Simulation summary

## H-terminated Si(111) (one H per surface Si atom), one impact of a neutral 25 eV Ar atom, normal incidence, aim point 0.1 Å from the highest-lying Si, line–atom distances 0.10 Å (H, 1.5 Å above top) and 0.10 Å (Si, at top), 0 K slab, depth = distance below the highest host atom, negative when above
r2SCAN molecular dynamics results
remark: one trajectory, not a mean
gain in potential energy (at 349 fs): 11.26 eV

## NH₂/NH-terminated amorphous Si₃N₄ after structural rearrangement, one impact of a neutral 35 eV Ar atom, normally incident, aimed 1.12 Å from N at depth 4.2 Å and 0.41 Å from Si at depth 5.2 Å, substrate temperature 0 K, depths relative to the highest substrate atom, negative above it
r2SCAN molecular dynamics results
remark: one trajectory, not a mean; a learned potential made the glass
gain in potential energy (at 256.9 fs): 7.97 eV
gain in potential energy (at 297.4 fs): 7.58 eV

## hydroxylated monoclinic HfO2(001), with 7.6 bridging OH per nm², then modified (added HF: 0.9 per nm²), recoil ejection of F from the surface, kick along the outward normal to the F atom, which has 1 F-Hf bond to the surface and lies 0.08 Å below the highest atom, 1.06 nm² cell at 0 K, one trajectory after a recoil of 8.409 eV
r2SCAN molecular dynamics results
remark: the fragment may still share charge with the slab where its flight was stopped
gain in potential energy (at 5.95 fs): 0.99 eV
gain in potential energy (at 12.42 fs): 2.25 eV
gain in potential energy (at 18.31 fs): 3.05 eV
gain in potential energy (at 25.99 fs): 3.78 eV
gain in potential energy (at 34.31 fs): 4.37 eV
gain in potential energy (at 41.67 fs): 4.77 eV

## amorphous SiO₂ with 4.1 nm⁻² Si-CH₃, one impact of a neutral 25 eV H atom, along the normal, aimed 0.1 Å from the highest Si atom, closest distance of the line 1.28 Å to H 1.7 Å above the top and 1.40 Å to C 0.8 Å above the top, with the slab at 0 K, depths taken from the host's highest atom, positive beneath, negative above
r2SCAN molecular dynamics results
remark: the pseudopotentials make the closest collision's repulsion too low; one trajectory, not a mean; a learned potential made the glass
gain in potential energy (at 0.1 fs): -0.01 eV
gain in potential energy (at 1 fs): -0.01 eV
gain in potential energy (at 2 fs): 0.04 eV
gain in potential energy (at 2.9 fs): 0.27 eV
gain in potential energy (at 3.8 fs): 0.88 eV
gain in potential energy (at 4.7 fs): 1.69 eV